## bare, unpassivated (-111) surface of the monoclinic polymorph of ZrO2, surface Zr atom (bonded to 6 O, and to C of the adsorbate; 1.1 Å below the adsorbate-free surface's top heavy atom) beside intact adsorbed CO, coverage 0.75 × 10¹⁴ cm⁻²
PBEsol ΔSCF on r2SCAN+rVV10 geometries results
remark: its lab check passed, but had no case like this; its calibration, in a metal, may not carry over; less sure for a transition metal in a compound
Zr 3d5/2 core ionization energy (relative to the vacuum level of the surface with no adsorbate, calibrated using one experimental peak): 186.59 eV